{"compound": "cesium hexachloroniobate(V) (CsNbCl6)", "space_group": "F-43m", "method": "r2SCAN", "magnetic moment [Bohr magnetons per atom]": 0.00}
{"compound": "Si2H3IF4", "space_group": "R3m", "method": "r2SCAN+D4", "magnetic moment [Bohr magnetons per atom]": 0.00}
{"compound": "MnF3", "space_group": "Pm-3m", "method": "r2SCAN", "magnetic moment [Bohr magnetons per atom]": 1.00}
{"compound": "LaBe2H7", "space_group": "P1", "method": "r2SCAN", "magnetic moment [Bohr magnetons per atom]": 0.00}
{"compound": "Sn2Ge5Te2I10", "space_group": "P-3m1", "method": "r2SCAN+rVV10", "magnetic moment [Bohr magnetons per atom]": 0.00}
{"compound": "PI3Cl6", "space_group": "P1", "method": "r2SCAN+D4", "magnetic moment [Bohr magnetons per atom]": 0.00}
{"compound": "MnMo2I8", "space_group": "C2/m", "method": "r2SCAN+U+rVV10", "remark": "the magnetic order is undecided", "magnetic moment [Bohr magnetons per atom]": 0.00}
{"compound": "GdBrCl", "space_group": "R3m", "method": "r2SCAN+rVV10", "magnetic moment [Bohr magnetons per atom]": 2.67}
{"compound": "Hf(AsO4)Cl", "space_group": "C2/m", "method": "r2SCAN", "magnetic moment [Bohr magnetons per atom]": 0.00}
{"compound": "Sc5Re2C7", "space_group": "Cmmm", "method": "r2SCAN", "magnetic moment [Bohr magnetons per atom]": 0.00}
{"compound": "HfCo3", "space_group": "P-4m2", "method": "r2SCAN", "magnetic moment [Bohr magnetons per atom]": 0.99, "lab value": "HfCo3 (C15, Fd-3m): saturation moment per atom = 0.09 μB"}
{"compound": "CoIBr", "space_group": "I212121", "method": "r2SCAN+U", "magnetic moment [Bohr magnetons per atom]": 0.00}
{"compound": "NaLu(IO3)4", "space_group": "P1", "method": "PBE", "magnetic moment [Bohr magnetons per atom]": 0.00}
{"compound": "Sr2Mn3Ti2O10", "space_group": "Imm2", "method": "r2SCAN", "magnetic moment [Bohr magnetons per atom]": 0.21}
{"compound": "RaBaZrPoO6", "space_group": "R3", "method": "HSE06", "magnetic moment [Bohr magnetons per atom]": 0.00}
{"compound": "rubidium tetrafluoroborate (RbBF4)", "space_group": "P42/nmc", "method": "r2SCAN", "magnetic moment [Bohr magnetons per atom]": 0.00}
{"compound": "NiPtZn2", "space_group": "Pnma", "method": "r2SCAN+rVV10", "magnetic moment [Bohr magnetons per atom]": 0.00}
{"compound": "LaIr2B3", "space_group": "P6/mmm", "method": "r2SCAN", "magnetic moment [Bohr magnetons per atom]": 0.00}
{"compound": "Tl2BrCl", "space_group": "Fm-3m", "method": "r2SCAN", "magnetic moment [Bohr magnetons per atom]": 0.00}
{"compound": "(P4NH3S4)(NH3)", "space_group": "P1", "method": "r2SCAN+D4", "magnetic moment [Bohr magnetons per atom]": 0.00}
{"compound": "ZrOS", "space_group": "P63mc", "method": "PBE", "magnetic moment [Bohr magnetons per atom]": 0.00}
{"compound": "Cs6NaSbTe", "space_group": "Imm2", "method": "r2SCAN", "magnetic moment [Bohr magnetons per atom]": 0.00}
{"compound": "KNi2F6", "space_group": "P4/mmm", "method": "r2SCAN+U", "magnetic moment [Bohr magnetons per atom]": 0.33}
{"compound": "CeIrIn5", "space_group": "P4/mmm", "method": "r2SCAN", "magnetic moment [Bohr magnetons per atom]": 0.00}